crystal, symmetry, theory, R at λ = 450 nm [%], R at λ = 550 nm [%], R at λ = 633 nm [%], R at λ = 650 nm [%]
tetragonal B2 Co5 Mg2 Ti1, P4/mbm, DFT (r2SCAN), 46, 54, 52, 51